First-principles data

| Crystal | Case | Method | Remark | Energy of the conduction valley at L relative to the band edge (undoped host) [eV] |
|---|---|---|---|---|
| SiGe (F-43m) at 6.25% Mg occupancy of the Si site (1.5×10²¹ Mg atoms per cm³) | ordered alloy, periodic array of neutral dopants, at the undoped r2SCAN lattice, no spin-orbit coupling | HSE06 on r2SCAN geometries | not checked against measurements; its carriers are neither clearly free nor bound | 0.426 |